First-principles data

Compound; System; Method; Remark; Result
sinoite (disilicon dinitride oxide); Al substitutional on Si next to an Al substitutional on Si, charge +1, spin 3/2, about C1 symmetry, nucleus: Si with 1 O at 1.61 Å and 3 N at 1.70 to 1.77 Å, 3.51 Å from the atom with the most spin; HSE06 hybrid DFT; the isotropic part lacks core polarization; "²⁹Si isotropic hyperfine coupling constant 8.86 MHz; ²⁹Si anisotropic hyperfine parameter b (with A∥ = a + 2b) -0.14 MHz"
CH3N(CH2)CH2CH2N* on Co/Si-terminated CoSi2(110); -; optB88-vdW//rev-vdW-DF2; the same calculation in rev-vdW-DF2 missed its lab check; formation energy referenced to gas-phase CH4, NH3 and H2 2.59 eV